{"formula": "Ir", "sg": "Fm3̄m, no. 225", "case": "cleavage through a sheet of Ta on Ir sites in the (111) plane, Ta areal density 3.91 nm⁻², i.e. 1 per 4 in-plane primitive cells, uncharged cell, interlayer spacing 2.22 Å at the cut", "xc": "r²SCAN", "remark": "this method missed its lab check", "segregation energy per Ta atom from the bulk to the relaxed fracture surface (negative for an embrittler) [eV]": 0.36, "relative change in relaxed W_sep vs. the pure crystal [%]": 4.4}
{"formula": "TiO₂(101) (anatase, clean surface)", "case": "surface O atom (bonded to 2 Ti, and to Zr of the adsorbate; level with the adsorbate-free surface's top heavy atom; one of 2 alike) beside intact adsorbed ZrCl4, coverage = 0.86/nm2", "xc": "r2SCAN on r2SCAN+rVV10 geometries", "Q_Bader of O (ground state) [e]": -1.20, "net Bader charge of the core-ionized oxygen atom, core-hole charge included [e]": -0.77}
{"formula": "amorphous multicomponent oxide with In, Ga and Zn cations in a mole ratio of 2:1:3", "case": "In atom (bonded to 5 O; 2.69 Å from the defect) at interstitial H (charge +1; as a hydroxyl; nearest metals Zn at 2.4 Å, In at 2.7 Å, In at 2.7 Å, Zn at 2.9 Å and Zn at 3.0 Å)", "xc": "LAK on r2SCAN geometries", "remark": "such values missed their lab check, which had only other elements; a learned potential made the glass", "¹¹⁵In C_Q [MHz]": -190}
{"formula": "stepped (0001) surface of 4H-SiC (bilayer step height), all other surface sites capped by H", "case": "reaction SiH3* + H* → SiH2* + H2(g) (elimination from an adsorbed fragment; the group's H leaves with the other site's H) at an atom of a step's edge and a top atom bonded to it (C-SiH3 and Si-H), in-plane supercell area 2.62 nm²", "xc": "HSE06-D3(BJ)//r2SCAN+rVV10", "remark": "not checked against measurements", "energy barrier measured from the start of the path [eV]": 3.15, "barrier for the back reaction of the adsorbed products [eV]": 1.23}
{"formula": "MgF₂ (110)", "case": "ligand transfer F* + Si(CH3)3(NMe2) → NMe2* + SiF(CH3)3, which hands NMe2 to a top Mg atom (originally bonded to 5 F), 1.58 nm² slab cell", "xc": "r2SCAN+rVV10", "length of the newly formed N-Mg bond in the product [Å]": 2.14}
{"formula": "clean monoclinic WO₃(001) surface", "case": "band of the Mo-O stretch of O bonded to Mo (one mode per cell) at the reacting site after the step MoO2Cl2 → MoO2Cl* + Cl*, 1.1 nm² per periodic cell", "xc": "rev-vdW-DF2", "remark": "such values missed their lab check in r2SCAN+rVV10; the product may have lower forms", "ω_harm [cm⁻¹]": 998}
{"formula": "clean c-TaN(100) with a distorted structure", "case": "N atom (bonded to C and N, and to Ta of the surface) of intact adsorbed benzotriazole, coverage = 0.65/nm2", "xc": "RPBE ΔSCF on r2SCAN+rVV10 geometries", "remark": "not checked against measurements; the thin slab distorts; the surface is metastable, as it has a lower form; the slab is probably too thin, so it may be 0.4 eV off", "core-level N 1s binding-energy shift (relative to N bonded to N and C in gaseous benzotriazole, after adding the adsorbate-free surface's work function) [eV]": -3.06}
{"formula": "α-cristobalite SiO₂(101) surface with 4.9 single silanol groups per nm²", "case": "band of the Ru-C stretch of CH bonded to two C and Ru (mixed with the skeletal bend at C bonded to three C and Ru; skeletal bend at Ru bonded to five C and two O; one mode per cell) at the reacting site after the step O-H* + Ru(EtCp)(dmpd) → O-Ru(dmpd)* + EtCpH (dmpd = 2,4-dimethylpentadienyl), 1.6 nm² per periodic cell", "xc": "GGA-PBEsol", "remark": "such values missed their lab check in r2SCAN+rVV10; the product may have lower forms", "ω_harm [cm⁻¹]": 451}
{"formula": "amorphous InZnO_x (In/Zn = 1/2)", "case": "Zn atom (bonded to 4 O; 2.97 Å from the defect) at interstitial H (charge +1; as a hydroxyl; nearest metals Zn at 2.4 Å, Zn at 2.5 Å, In at 2.7 Å, In at 2.7 Å and Zn at 3.0 Å)", "xc": "r²SCAN", "remark": "such values missed their lab check; a learned potential made the glass; the sign means little, as η is near 1", "⁶⁷Zn C_Q [MHz]": -21.9, "η_Q": 0.95}
{"formula": "2H-MoTe2", "sg": "P63/mmc", "case": "Pt on Mo's site", "xc": "r2SCAN+rVV10 with HSE06 band edges", "ZPL of the conduction-band-to-defect transition (initial charge state +1) [eV]": 0.70, "relaxation energy E_rel (electron capture, initial charge +1) [eV]": 0.15, "average vibrational quantum for electron capture by a centre of charge +1 [meV]": 14, "lower-bound Huang-Rhys factor for capture of an electron by the defect with charge +1": 10.5, "classical activation energy for non-radiative electron capture by a centre of charge +1 [eV]": 0.52, "emission linewidth at 300 K for electron capture by the +1 charge state [eV]": 0.21}
{"formula": "C", "sg": "Fd-3m", "case": "Ga on C's site, charge 0, spin 1/2, about C3v symmetry, nucleus: Ga with 4 C at 1.78 to 1.86 Å, part of the defect, 1.86 Å from the atom with the most spin", "xc": "DD-PBE0 on HSE06 geometries", "remark": "the isotropic part lacks core polarization", "⁶⁹Ga isotropic hyperfine coupling [MHz]": -130, "b(⁶⁹Ga) (axial hf term, A∥ = a + 2b) [MHz]": 73.5}
{"formula": "HfF₄ (100)", "case": "ligand transfer F* + CH3COOH → CH3COO* + HF, which hands CH3COO to a top Hf atom (originally bonded to 6 F), 1.52 nm² slab cell", "xc": "r2SCAN+rVV10", "remark": "the product has a lower form", "length of the newly formed O-Hf bond in the product [Å]": 2.17}